{"formula": "CsAgLi2Sn2S4", "sg": "Cm, monoclinic", "xc": "DFT (r2SCAN)", "electron band mass [m_0]": 0.71}
{"formula": "BiAlTe3", "sg": "P2_1/m, monoclinic", "xc": "hybrid DFT (HSE06)", "electron band mass [m_0]": 0.23}
{"formula": "LaLu4AgS8", "sg": "R3m, rhombohedral", "xc": "MVS", "electron band mass [m_0]": 0.57}
{"formula": "SnZnO2", "sg": "P6_3mc, hexagonal", "xc": "SCAN+rVV10", "electron band mass [m_0]": 0.44}
{"formula": "Li2ThBr2I4", "sg": "C2/m", "xc": "DFT-PBEsol", "remark": "doubtful", "electron band mass [m_0]": 1.53}
{"formula": "RbLiTe", "sg": "P-6m2, hexagonal", "xc": "DFT (r2SCAN)", "electron band mass [m_0]": 0.29}
{"formula": "CaZrO3", "sg": "Cmcm, orthorhombic", "xc": "DFT (r2SCAN)", "electron band mass [m_0]": 0.81}
{"formula": "BaCaPCl", "sg": "R3m, rhombohedral", "xc": "WC+SOC", "electron band mass [m_0]": 0.50}
{"formula": "Ba2Ca2BiTe2Br", "sg": "I4/mmm, tetragonal", "xc": "AM05", "remark": "doubtful", "electron band mass [m_0]": 0.35}
{"formula": "MgPbCdZnTe4", "sg": "P2/m, monoclinic", "xc": "TASK", "remark": "doubtful", "electron band mass [m_0]": 0.18}
{"formula": "InBP2", "sg": "Pmc2_1, orthorhombic", "xc": "DFT (r2SCAN)", "remark": "doubtful: the gap is so narrow that the bands may be inverted", "electron band mass [m_0]": 0.36}
{"formula": "Cd2In3GaO8", "sg": "R-3m, rhombohedral", "xc": "DFT (r2SCAN)", "electron band mass [m_0]": 0.20}
{"formula": "CaPtWO6", "sg": "P312, trigonal", "xc": "mBJ", "electron band mass [m_0]": 3.90}
{"formula": "MgCd4TeS4", "sg": "Imm2, orthorhombic", "xc": "DFT (r2SCAN)", "electron band mass [m_0]": 0.17}
{"formula": "ScAlSi2O7", "sg": "C2", "xc": "r2SCAN+rVV10", "electron band mass [m_0]": 2.00}
{"formula": "Rb4HCl2Br", "sg": "P2/m, monoclinic", "xc": "vdW-DF-cx", "remark": "doubtful", "electron band mass [m_0]": 0.91}
{"formula": "HfPb2GeO8", "sg": "Cmm2, orthorhombic", "xc": "mBJ", "electron band mass [m_0]": 0.29}
{"formula": "ScSi2NbO8", "sg": "I-4, tetragonal", "xc": "DFT-PBEsol", "remark": "doubtful", "electron band mass [m_0]": 9.19}
{"formula": "SnPt2S2Se4", "sg": "C2, monoclinic", "xc": "r2SCAN+rVV10", "remark": "doubtful", "electron band mass [m_0]": 0.70}
{"formula": "Cd2SiGePSbAs2", "sg": "P1, triclinic", "xc": "MS0", "electron band mass [m_0]": 0.06}
{"formula": "Ba6S5Te", "sg": "C2/m", "xc": "r2SCAN-L", "remark": "doubtful", "electron band mass [m_0]": 0.47}
{"formula": "CdZn2STe2", "sg": "I-4m2, tetragonal", "xc": "TASK", "electron band mass [m_0]": 0.17}
{"formula": "Mg2SnPbPAs3", "sg": "P1, triclinic", "xc": "DFT (r2SCAN)", "electron band mass [m_0]": 0.08}
{"formula": "NaAuPbTe2", "sg": "P2/c, monoclinic", "xc": "DFT (r2SCAN)", "electron band mass [m_0]": 0.30}
{"formula": "Li2PbF6", "sg": "P-31m, trigonal", "xc": "DFT (r2SCAN)", "electron band mass [m_0]": 0.90}
{"formula": "Mg2Sb2S4BrCl", "sg": "Cm", "xc": "mBEEF", "remark": "doubtful", "electron band mass [m_0]": 0.48}
{"formula": "ordered GaTe0.5S0.5", "sg": "R3m, rhombohedral", "xc": "r2SCAN+rVV10", "electron band mass [m_0]": 0.20}
{"formula": "ZnCd3Te3Se", "sg": "R3m, rhombohedral", "xc": "DFT (r2SCAN)", "electron band mass [m_0]": 0.10}
{"formula": "Sr2Mg4Bi3Sb", "sg": "Amm2, orthorhombic", "xc": "DFT (r2SCAN)", "remark": "doubtful", "electron band mass [m_0]": 0.30}
{"formula": "SrAl2C2", "sg": "P-3m1, trigonal", "xc": "sX-LDA", "electron band mass [m_0]": 0.34}
{"formula": "Na4BaSr3As4", "sg": "P-43m, cubic", "xc": "hybrid DFT (HSE06)", "electron band mass [m_0]": 0.19}
{"formula": "BiPSe2I2", "sg": "Pm", "xc": "rVV10", "electron band mass [m_0]": 0.21}